Calculated properties

- the reaction NH3* → NH2* + H* on Ru(0001) precovered with 7.9 O per nm², 1.02 nm² cell: r²SCAN+rVV10//rev-vdW-DF2 (remark: not checked against measurements) reaction energy with each species adsorbed separately 0.80 eV